DFT results

## cyclo[C(CCH3)CHCH(O)CHCH]_ad + O_ad → cyclo[C(CCH2)CHCH(O)CHCH]_ad + OH_ad on the (10-11) surface of Ru
harmonic transition-state theory on r²SCAN+rVV10//rev-vdW-DF2 results
remark: the same calculation in rev-vdW-DF2 missed its lab check on barriers
log10(kf/s⁻¹) at 200 °C, per site at unit coverages: -1.1
log10(kf/s⁻¹) at 300 °C, per site at unit coverages: 1.2
log10(kf/s⁻¹) at 400 °C, per site at unit coverages: 2.9
log10 of the reverse reaction rate per site in s⁻¹ at unit coverages and 300 °C: 2.5

## the reaction cyclo[C(CHCH)CHCHCHCHCH]* → cyclo[C(CCH)CHCHCHCHCH]* + H* on Mo(110)
harmonic transition-state theory on r²SCAN+rVV10//rev-vdW-DF2 results
remark: the same calculation in rev-vdW-DF2 missed its lab check on barriers
log10 of the rate constant of the forward reaction in s⁻¹ at 200 °C: 9.4
log10 of the rate constant of the forward reaction in s⁻¹ at 300 °C: 10.1
log10 of the rate constant of the forward reaction in s⁻¹ at 400 °C: 10.6
log10 of the reverse reaction rate per site in s⁻¹ at unit coverages and 300 °C: 2.5

## reaction Ir(CH2CHCHCH2)(Cp)* + O* → Ir(CH2CHCCH2)(Cp)* + OH* on Ir(111)
harmonic transition-state theory on optB88-vdW//rev-vdW-DF2 results
remark: the same calculation in rev-vdW-DF2 missed its lab check on barriers; a lower path, on which other bonds change too, may exist; no saddle was found on the path
log10(kf/s⁻¹) at 200 °C, per site at unit coverages: 8.6
log10(kf/s⁻¹) at 300 °C, per site at unit coverages: 9.6
log10(kf/s⁻¹) at 400 °C, per site at unit coverages: 10.3
log10 of the reverse reaction rate per site in s⁻¹ at unit coverages and 300 °C: -14.7

## decomposition of adsorbed CH2CO to adsorbed CH2 and adsorbed CO on the Rh(111) surface
harmonic transition-state theory on optB88-vdW//rev-vdW-DF2 results
remark: the same calculation in rev-vdW-DF2 missed its lab check on barriers
log10 of the rate constant of the forward reaction in s⁻¹ at 200 °C: 8.5
log10 of the rate constant of the forward reaction in s⁻¹ at 300 °C: 9.5
log10 of the rate constant of the forward reaction in s⁻¹ at 400 °C: 10.2
log10 of the reverse reaction rate per site in s⁻¹ at unit coverages and 300 °C: 1.8
log10 of the reactive sticking coefficient at 300 °C: 0.0